- β-Si3N4(0001) with 6.0 NH2 and 6.0 NH per nm², N atom (in a molecule with no bond to the surface; bonded to N and C) of intact adsorbed benzotriazole, coverage 0.67 per nm²: r2SCAN ΔSCF on r2SCAN+rVV10 geometries (remark: not checked against measurements; less sure, as electrons probably drifted into a level that the hole pulls down) core-level N 1s binding-energy shift (relative to N bonded to N and C in gaseous benzotriazole) -1.68 eV, final-state (screening) part of the N 1s shift (relative to N bonded to N and C in gaseous benzotriazole) -0.97 eV